DFT results

Al1 Zr1 (Cmcm), 0.2 at.% excess Zr by PBEsol + transition-state theory with r²SCAN vibrations (remark: the same calculation in r2SCAN missed its lab check on diffusion in compounds; a lower path may exist) => Arrhenius activation energy at 300 °C of the net-transport (not tracer) diffusivity of Zr (along a) 2.87 eV, log10 of the net-transport (not tracer) diffusivity of Zr in cm²/s at 100 °C (along a) -42.9, log10 of the net-transport (not tracer) diffusivity of Zr in cm²/s at 300 °C (along a) -29.4, log10 of the net-transport (not tracer) diffusivity of Zr in cm²/s at 400 °C (along a) -25.6